DFT results

When In₄Al₂SbAs₅ (space group P3m1) is calculated with GAM, the volume is 29.7 Å³ per atom. We ran GGA-PBEsol on TaMoNiAl (space group F-43m) (-0.75% uniaxial strain along [001]) and found that its volume is 14.4 Å³ per atom.